DFT results

According to PBEsol on rescaled r²SCAN geometries, the Cu-N pair (Cu on Mo's site and interstitial N) in Mo in Im-3m (108-site supercell, 2.49 Å apart, sharing 2 host neighbours, N beside 5 Mo) (remark: not checked against measurements; the interaction reaches far, so further shells and periodic images may matter) has a binding energy of the complex (positive if association is favoured) of 0.032 eV.

At the PBEsol on rescaled r²SCAN geometries level, the Al-Ti pair (Al on Ru's site and Ti on Ru's site) in Ru in P63/mmc (96-site supercell, 2.77 Å apart, on lattice sites 2.65 Å apart, sharing 4 host neighbours) (remark: the same calculation in r2SCAN missed its lab check on indium's pairs in Cu and Ag; may not be converged with the k-mesh) shows a binding energy of the complex (positive if association is favoured) of -0.019 eV.

At the r²SCAN level, the Ni-N pair (Ni on Cu's site and interstitial N) in copper in Fm-3m (supercell with 108 lattice sites) (remark: not checked against measurements) shows a binding energy of the lowest-energy configuration found (positive = attractive) of 0.365 eV.

At the PBEsol on rescaled r²SCAN geometries level, the Ti-O pair (Ti on Al's site and O off-centre on a vacant Ni site) in nickel monoaluminide in Pm-3m (CsCl prototype, 108-site cell, d_pair = 3.24 Å, d_sites = 2.48 Å, no host atom neighboring both defects, O adjacent to 4 Al + 1 Ni) (remark: not checked against measurements; may include binding to the vacancy beside O) shows a binding energy of the complex (positive if association is favoured) of -0.177 eV.